DFT results

PBEsol run on vanadium(IV) selenide (VSe2), 2D form, +1% uniaxial strain along a shortest lattice vector, other dimensions held (remark: not the ground state) finished: mean distance to the nearest neighbour = 2.461 Å, height between the outermost atoms = 3.155 Å, shortest distance from V to its first shell of neighbours = 2.461 Å, longest distance from V to its first shell of neighbours = 2.467 Å